| crystal | symmetry | system | functional | remark | result |
|---|---|---|---|---|---|
| RbAu₄Ga₆ | P6̄m2 | - | PBEsol+D3 | - | N(E) within ~0.4 eV of EF 0.310 states/eV per atom |
| Pb₆O | P3̄1c | (0001)-plane biaxial strain: -3%, cell clamped out of plane | PW91 | - | N(E) within ~0.4 eV of EF 0.431 states/eV per atom |
| PdNiGeSi | Pm | -2% [100] uniaxial strain | DFT (PBEsol) | - | N(E) within ~0.4 eV of EF 0.284 states/eV per atom; elastic strain energy 2.541 meV atom⁻¹; uniaxial stress (+ tensile, − compressive) -2.956 GPa |
| Ni₈GeSi₇ | Cm | - | DFT (PBEsol) | - | N(E) within ~0.4 eV of EF 0.280 states/eV per atom |
| Zr3Ti4N7 | R3m | +1.5% uniaxial strain along [0001] | DFT (PBE) | - | N(E) within ~0.4 eV of EF 0.400 states/eV per atom; elastic strain energy 2.582 meV atom⁻¹; uniaxial stress (+ tensile, − compressive) 5.159 GPa |
| rhombohedral B₁₃C₂ | - | pressure: 8 GPa | SCAN | - | N(E) within ~0.4 eV of EF 0.220 states/eV per atom |
| Re₂WMoO₁₂ | P4mm | +1.6% equibiaxial strain in (001) | DFT (PBEsol) | - | N(E) within ~0.4 eV of EF 0.160 states/eV per atom; elastic strain energy 11.29 meV atom⁻¹; half-trace of the in-plane stress tensor (compression negative) 8.501 GPa |
| Hf3SnTe8 | P-3m1 | - | DFT (PBE) | - | N(E) within ~0.4 eV of EF 0.346 states/eV per atom |
| TiV₄Si₃ | I4/mcm | +1.5% equibiaxial strain in (001) | r2SCAN meta-GGA | doubtful: the average over energy may be far from the value at the Fermi level itself, and can even change the other way | N(E) within ~0.4 eV of EF 0.747 states/eV per atom |
| ZnCdPbO3 | P4mm | at 1.5 GPa | DFT-LDA | - | N(E) within ~0.4 eV of EF 0.067 states/eV per atom |
| CdNi₂O₄ | Fd3̄m | - | BLYP | - | N(E) within ~0.4 eV of EF 0.497 states/eV per atom; spin polarization around the Fermi energy 82.35 %; largest single-site spin moment (m_max) 0.772 Bohr magnetons |
| V₃Se₄ | C2/m | FM | vdW-DF-cx | - | N(E) within ~0.4 eV of EF 0.592 states/eV per atom; spin polarization around the Fermi energy 20.99 %; largest single-site spin moment (m_max) 1.914 Bohr magnetons |
| HfZrN₂ | P6̄m2 | -2% [0001] uniaxial strain | r2SCAN meta-GGA | - | N(E) within ~0.4 eV of EF 0.226 states/eV per atom; elastic strain energy 8.223 meV atom⁻¹; uniaxial stress (+ tensile, − compressive) -11.08 GPa |
| CrMoB4 | P-6m2 | - | DFT (PBE) | - | N(E) within ~0.4 eV of EF 0.341 states/eV per atom |
| LuLaRu₆Si₄ | P6/mmm | pressure: 1.5 GPa | r2SCAN meta-GGA | - | N(E) within ~0.4 eV of EF 0.758 states/eV per atom |
| CuIn₂O₄ | Fd3̄m | - | DFT (PBEsol) | doubtful: a missing or small moment may come from starting with too little spin, or none | N(E) within ~0.4 eV of EF 0.629 states/eV per atom |